gaseous BMe3(NH3), name: amminetrimethylboron
functional: binary-encounter-Bethe (BEB) theory on Hartree-Fock orbitals with an ωB97M-V threshold
remark: not checked against measurements
maximum total ionisation cross section by electron impact: 14.8 Å²
incident electron energy at maximum ionization cross section: 72 eV

gaseous Co(SiH3)(CO)4, name: tetracarbonyl(silyl)cobalt
functional: binary-encounter-Bethe (BEB) theory on Hartree-Fock orbitals with an ωB97M-V threshold
remark: not checked against measurements; its ionization threshold is unsure; Hartree-Fock's electronic state may differ from DFT's
maximum total ionisation cross section by electron impact: 16.2 Å²
incident electron energy at maximum ionization cross section: 96 eV

gaseous TeMeCl, name: chloro(methyl)tellurium
functional: binary-encounter-Bethe (BEB) theory on Hartree-Fock orbitals with an ωB97M-V threshold
remark: not checked against measurements
maximum total ionisation cross section by electron impact: 11.3 Å²
incident electron energy at maximum ionization cross section: 62 eV

gaseous BH3(OMe2), name: (dimethyl ether)trihydridoboron
functional: binary-encounter-Bethe (BEB) theory on Hartree-Fock orbitals with an ωB97M-V threshold
remark: not checked against measurements
maximum total ionisation cross section by electron impact: 10.1 Å²
incident electron energy at maximum ionization cross section: 76 eV